{"compound": "MnIrCoSn", "space_group": "F-43m, #216", "system": "+2% uniaxial strain along [110]", "method": "WC", "total magnetic moment per atom [μB/atom]": 1.3}
{"compound": "Pr2Zr2O5S2", "space_group": "I4/mmm", "system": "-3% biaxial strain in the (001) plane", "method": "PBEsol", "mean atomic volume [Å3/atom]": 17}
{"compound": "SiSn", "space_group": "I-4m2, #119", "method": "r²SCAN", "N(E) within ~0.2 eV of EF [states/eV per atom]": 0.382, "average Fermi velocity [10⁵ m/s]": 12.77}
{"compound": "Hf2Fe2In", "space_group": "P4/mbm", "method": "PBEsol", "mean atomic volume [Å3/atom]": 17}
{"compound": "AgHgS", "space_group": "Ima2, #46", "method": "rev-vdW-DF2", "ΔEf [eV atom⁻¹]": 0.0}
{"compound": "WMoSe₄", "space_group": "Cmm2, #35", "method": "rev-vdW-DF2", "mean atomic volume [Å3/atom]": 21}
{"compound": "Sn₂SeTe", "system": "freestanding sheet, +2% biaxial strain in its plane", "method": "r²SCAN", "valence band maximum below the vacuum level [eV]": 4.7}
{"compound": "ZrCrIr₆", "space_group": "P4/mmm, #123", "method": "PBEsol", "total magnetic moment per atom [μB/atom]": 0.1}
{"compound": "Pb₂YFe₃O₈", "space_group": "P4/mmm, #123", "method": "r²SCAN", "ΔEf [eV atom⁻¹]": -1.9}
{"compound": "GdSn", "space_group": "Pm-3m, #221", "method": "PBEsol", "density ρ [g/cm3]": 8.624, "mean nearest-neighbour distance [angstrom]": 3.256, "a-axis length [angstrom]": 3.759, "mean bond length between the Gd site and its 8 nearest neighbours [angstrom]": 3.256}
{"compound": "AgAu7CuSn2", "space_group": "Cm", "system": "-0.75% uniaxial strain along [100]", "method": "PET-OMat-S (machine-learned potential)", "mean atomic volume [Å3/atom]": 19}
{"compound": "Sr4In2P", "space_group": "I41/amd", "method": "BLYP", "N(E) within ~0.4 eV of EF [states/eV per atom]": 0.629}
{"compound": "alpha-PbO", "space_group": "P4/nmm", "system": "+6.75% shear strain between [100] and [001]", "method": "vdW-DF-cx", "remark": "doubtful", "harmonic mean of the directional hole effective masses [m_e]": 3.556}
{"compound": "CIN", "space_group": "R3m, #160", "method": "rVV10", "mean atomic volume [Å3/atom]": 25}
{"compound": "IrCo₂Cu₂Al", "space_group": "Imm2, #44", "system": "at 3 GPa", "method": "PBEsol+DMFT", "largest long-lived d-shell local moment in the paramagnetic state [μB]": 0.880, "instantaneous d-shell moment (maximum over sites) [μB]": 1.585, "quasiparticle mass enhancement": 2.370}
{"compound": "MgTiO₃ (magnesium titanate)", "space_group": "R-3c, #167", "method": "SevenNet-l3i5 (machine-learned potential)", "G_Hill [GPa]": 87.51, "Hill-averaged Young's modulus [GPa]": 227.1, "elastic stiffness coefficient c11 [GPa]": 349.4, "elastic stiffness coefficient c12 [GPa]": 173.7, "elastic stiffness coefficient c13 [GPa]": 109.2, "elastic stiffness coefficient c33 [GPa]": 247.2}
{"compound": "Cs₂LiInCl₆", "space_group": "Fm-3m, #225", "method": "HSE06", "bulk modulus K [GPa]": 21}
{"compound": "C₂N₂O₆S₂", "space_group": "C2/c, #15", "method": "LDA", "remark": "doubtful", "harmonic mean of the directional hole effective masses [m_e]": 6.305}
{"compound": "YS₂ (yttrium disulfide)", "space_group": "C2/m, #12", "method": "revM11", "theoretical energy band gap [eV]": 7.9}
{"compound": "LaPtGaN", "space_group": "P4/nmm", "system": "+2.4% uniaxial strain along [100], other dimensions held", "method": "MN12-L", "N(E) within ~0.2 eV of EF [states/eV per atom]": 0.298}
{"compound": "Ti2W2Cu3", "space_group": "P3m1", "method": "PBEsol", "mean atomic volume [Å3/atom]": 14}
{"compound": "Ba₂BiVN₄", "space_group": "P4mm, #99", "method": "PET-MAD-S 1.6 (machine-learned potential)", "lowest optical-branch frequency at the BZ center (negative for an imaginary mode) [1/cm]": 38.53}
{"compound": "PdCu₂Si", "space_group": "P4/mmm, #123", "method": "PET-OMat-S (machine-learned potential)", "lowest optical-branch frequency at the BZ center (negative for an imaginary mode) [1/cm]": 84.31}
{"compound": "IrNTe", "space_group": "P2₁/c, #14", "method": "mBEEF", "ΔEf [eV atom⁻¹]": 0.3}